First-principles data

Zr_i in amorphous HfO$_2$, net charge +4, mean of the cells by HSE06 on r2SCAN geometries (remark: not checked against measurements; a learned potential made the glass; a saddle is unconfirmed; a lower path may be missing) => barrier for 10 Å migration out of its deepest site 5.86 eV
Rh_i in amorphous Na$_2$Si$_2$O$_5$, net charge 0, mean of the cells by r2SCAN (remark: not checked against measurements; a learned potential made the glass) => barrier for 10 Å migration out of its deepest site 1.63 eV